First-principles data

Calculations on Lu3B2N3 (Cmmm, orthorhombic) with r2SCAN meta-GGA yield a formation energy of -1.6 eV/atom.

Calculations on CaGe(BO3)2 (R-3, rhombohedral) with r2SCAN meta-GGA yield a volume of 10 Å³/atom.

Calculations on Cu2ZrCl6 (C2, monoclinic) with the Bethe-Salpeter equation (on r2SCAN's bands) yield a binding energy of the lowest singlet exciton by the Bethe-Salpeter equation of 0.561 eV, a height of the first bright exciton above the lowest singlet of 0.000 meV, a total oscillator strength of the first bright exciton of 0.25 per nm³ and a height of the lowest singlet exciton above the lowest triplet of 43.2 meV.

With r2SCAN+rVV10, we obtain for SrSn2BrF5 (P4mm, tetragonal) a formation energy of -2.8 eV/atom.

Calculations on ScAlCO (P6_3mc, hexagonal) with r2SCAN meta-GGA yield a formation energy of -1.9 eV/atom.

With HSE06 hybrid DFT, we obtain for SrLuMoH7 (P3m1, trigonal) a calculated least direct gap of 2.05 eV.

With r2SCAN meta-GGA, we obtain for LiMgN (Pnma) a mean electron effective mass of 0.39 m_e.

With r2SCAN meta-GGA, we obtain for La2CF (R-3m, rhombohedral) a density of 5.74 g/cm³, an energy above competing phases of 22 meV/atom, a cohesive energy of 5.74 eV/atom and a states at Fermi level of 0.39 per eV per atom.